DFT results

| Crystal | Symmetry | Functional | Formation energy [eV per atom] |
|---|---|---|---|
| iron diboride (FeB₂) | #59 | DFT-HSE06 | 0.16 |